freestanding 2H-phase WSe₂ monolayer with one Se atom replaced by F under 2% in-plane biaxial compression / DFT-HSE06 / most positive stable charge state: 1 e / most negative stable charge state: -1 e
indium gallium zinc oxide (P2/m), interstitial fluorine paired with lithium substituting for zinc, ordered-cation model, N↑ − N↓ equivalent to 2 μB at q = 0 and 1 μB at q = -1 / DFT-HSE06 (remark: the same atoms are lower as another defect; such energies were too low in their lab check) / vertical photoluminescence energy for electron capture at charge 0: 0.68 eV / E_abs for hole photoemission to the valence band from q = 0 (vertical): 2.34 eV
clean Co(0001) single-crystal surface, ordered monolayer of the alcohol C10H5F17O (R-OH → RO* + ½ H2, R = 1H,1H,2H,2H-perfluorodecyl), surface density 3.81 molecules per nm², 2 in each cell / optB88-vdW on rev-vdW-DF2 geometries (remark: not checked against measurements; uncertain by about 0.2 μB) / FM slab spin moment difference, coated minus uncoated: 0.0 μB per molecule
a-InGaZnO (In:Ga:Zn = 2:3:1), O atom (bonded to 1 In and 2 Ga at 1.85 to 2.22 Å), no defects, quench #6 / LAK on r2SCAN geometries (remark: such values missed their lab check; a learned potential made the glass) / ¹⁷O QCC (C_Q): -4.63 MHz
Ru(tmm)(CO)3 adsorbed on Ru(10-15) precovered with 8.9 CO per nm², 1.69 nm² cell, tmm: trimethylenemethane / rev-vdW-DF2 (remark: an adsorbed state may be short-lived) / Bader charge on the adsorbate (net): -0.55 e / adsorption-induced work function change: -0.47 eV / highest harmonic vibrational frequency of the adsorbate: 3181 cm^-1
molybdenum monocarbide (P6̄m2), lithium substituting for molybdenum / DFT-r2SCAN / q_Bader(Li): 0.85 e / local magnetic moment on Li: 0 Bohr magnetons / V_rel: -0.8 Å3 / shortest Li-C interatomic distance: 2.30 angstrom / shortest Li-Mo interatomic distance: 2.74 angstrom
amorphous Ga-Zn oxide (Ga:Zn = 1:2), O atom (bonded to 1 Ga and 3 Zn at 1.82 to 2.40 Å), defect-free, quenched sample 4 / r2SCAN with semicore states (remark: such values missed their lab check; a learned potential made the glass) / ¹⁷O QCC (C_Q): 4.39 MHz
boron nitride (F4̄3m), carbon substituting for nitrogen paired with carbon substituting for boron, charge +1, spin 1/2, about Cs symmetry, nucleus: C with 1 C at 1.50 Å and 3 B at 1.59 to 1.72 Å, part of the defect and with the most spin / r2SCAN on HSE06 geometries (remark: in a test radical the isotropic part was over 25% off the all-electron value) / A_iso(¹³C): 30.1 MHz / ¹³C anisotropic hyperfine parameter b (A∥ = a + 2b): 29.5 MHz
hafnium(IV) carbide (Fm3̄m), bound Cl–vacancy pair, with the vacancy on the Hf site,, Cl environment: 5 Hf + 5 C, off-lattice host C / DFT-r2SCAN / Cl LVM energy (lowest of 3 modes, fixed host): 25 meV / energy quantum of the second-highest of the three localised chlorine vibrations with the host held fixed: 43 meV / highest vibrational mode energy ħω of Cl (host atoms fixed): 45 meV
intergranular diffusion of Cl along the Σ5 (310)[001] symmetrical tilt boundary in fcc Cu / RPBE (remark: the same calculation in r2SCAN missed its lab check) / energy difference between substitutional Cl and the most stable state of Cl there: 0.10 eV / relative energy of the substitutional Cl–vacancy pair on Cu sites, referenced to the most stable Cl state there: 0.00 eV / energy of the Cl interstitial/interstitialcy relative to the lowest-energy Cl configuration there: 0.38 eV
a-InGaZnO (In:Ga:Zn = 1:1:4), metal with a share of the trapped electrons at interstitial H (charge -1; with two electrons trapped on metals) / HSE06 ΔSCF on r2SCAN geometries (remark: not checked against measurements; a learned potential made the glass; most sites may ionize in a larger cell; some sites aren't minima in HSE06; some sites include a lasting rearrangement of the glass; most sites are probably less stable than at charge +1) / Ga 2p ΔBE spread (1σ over the 5 selected sites that are Ga): 0.50 eV
Au on Si's site near the interface of pseudomorphic Si0.75Ge0.25 on Si(001), 2.0 Å into the Si from interface 1, at a site bonded to 4 Si / DFT-r2SCAN (remark: one site in one model) / disproportionation energy U_eff for 2 D^q → D^(q+1) + D^(q−1), q = +2: 0.02 eV / disproportionation energy U_eff for 2 D^q → D^(q+1) + D^(q−1), q = +1: 0.28 eV / disproportionation energy U_eff for 2 D^q → D^(q+1) + D^(q−1), q = 0: 0.27 eV / disproportionation energy U_eff for 2 D^q → D^(q+1) + D^(q−1), q = -1: 0.45 eV